Compound  Space group  System  Functional  Shear modulus [GPa]  Young's modulus [GPa]
hexagonal CeSiZn  P6$_{3}$/mmc, #194  -  r²SCAN  62  145
HgB2O3F2  Cm  -  r2SCAN+rVV10  37  91
cubic AuMn$_{3}$N  Pm$\bar{3}$m, #221  -  r²SCAN  91  229
monoclinic B$_{10}$Gd$_{3}$W$_{2}$  P2/m, #10  -  r²SCAN  174  406
tetragonal Te$_{4}$Ti$_{5}$  I4/m, #87  -  r2SCAN+rVV10  27  70
orthorhombic B$_{2}$FeNi  Pmc2$_{1}$, #26  -  PBE  144  372
hexagonal B$_{4}$GdNb  P6/mmm, #191  -  r²SCAN  212.7  482
triclinic C$_{12}$ClF$_{5}$Pb$_{3}$  P1, #1  -  r2SCAN+rVV10  50  125
LaPd5Al2  I4/mmm  -  PBE  44  118
rhombohedral B$_{2}$CHf$_{2}$  R$\bar{3}$m, #166  -  PBE  211.7  490
triclinic Ba$_{3}$GeO$_{9}$Si$_{2}$  P1, #1  -  r²SCAN  29  76
cubic H$_{6}$HfLiOs$_{2}$  Fm$\bar{3}$m, #225  -  r²SCAN  34  95
YbMnB4  P6/mmm  -  r²SCAN  172.6  389
tetragonal ClCuTe  P4$_{1}$22, #91  -  r2SCAN+rVV10  13  35
rhombohedral Al$_{5}$Mo  R$\bar{3}$c, #167  -  r²SCAN  99  237
monoclinic FGaO$_{4}$S  Cm, #8  -  r2SCAN+rVV10  23.1  60.6
LuSF  P4/nmm  -  r²SCAN  65  165
tetragonal Ir$_{3}$Ni$_{4}$Re  P$\bar{4}$m2, #115  -  PBE  131.4  342
Dy4Ir7Sn6  I4mm  -  r²SCAN  49  129
hexagonal B$_{2}$Ir$_{3}$La  P6/mmm, #191  non-spin-polarized  r²SCAN  115  299
HoOCl  R-3m  -  r2SCAN+rVV10  24  62
rhombohedral CoMn$_{3}$O$_{8}$Tl  R3m, #160  -  r2SCAN+rVV10  32  82
hexagonal BLi$_{2}$Os$_{2}$  P6$_{3}$/mmc, #194  -  r²SCAN  23  65
scheelite-type potassium pertechnetate  -  -  r2SCAN+rVV10  15  38